First-principles data

zinc-blende gallium monoarsenide, O–H defect pair (O(As)–Hᵢ), charge +1, spin 1/2, about Cs symmetry, nucleus: As with 4 Ga at 2.45 Å, 6.09 Å from the atom with the most spin, mean of 2 alike
functional: r2SCAN on HSE06 geometries
remark: this charge is never the stable one; the isotropic part lacks core polarization; in a test radical the isotropic part was over 25% off the all-electron value
⁷⁵As isotropic hfcc: 36.2 MHz
⁷⁵As dipolar hyperfine coupling A_dip (A∥ = A_iso + 2A_dip): 6.54 MHz